Computed values

germanium [P-3m1], neutral Ge_i center, 36 atoms per supercell, pure elements as reference
functional: Tersoff (force field)
formation energy: 3.92 eV

Au4 Th3 [R-3], neutral V_Au center (site 3 of 3), 28-atom host supercell, Au-rich regime
functional: PBEsol
formation energy: 2.09 eV

C1 Hf1 N1 Ti1 [R-3m], neutral C_i center, 32 atoms per supercell, pure elements as reference
functional: PBE
remark: doubtful: it includes the strain energy of another functional's geometry
formation energy: 5.16 eV

YGa4AlN6 [Cm], neutral Al interstitial, 36-atom cell, from the pure elements
functional: optB88-vdW
remark: doubtful: it includes the strain energy of another functional's geometry
formation energy: 7.08 eV

disodium selenate [Fddd], neutral V_O center, 28 atoms per supercell, pure elements as reference
functional: r2SCAN
formation energy: 1.47 eV

Mg5 O6 Zn1 [Cmmm], neutral V_Mg center (site 3 of 3), 24 atoms per supercell, pure elements as reference
functional: PBE+D3
remark: doubtful: it includes the strain energy of another functional's geometry
formation energy: 7.95 eV

Al1 As2 Bi2 Ga3 [P3m1], neutral Ga_Al center, 32 atoms per supercell, pure elements as reference
functional: PBE
formation energy: 0.14 eV

Al3 As4 Ga1 [Amm2], neutral Al_As center (next to 4 Al), 32 atoms per supercell, pure elements as reference
functional: PBEsol
formation energy: 3.66 eV